Calculated properties

Q: What does r²SCAN give for tetragonal CaZrTiIr₂ in I4̄m2, No. 119?
A: The CIELAB lightness L* is 72, the CIELAB a* is -1, the b* value is 1 and the CIELAB chroma is 1.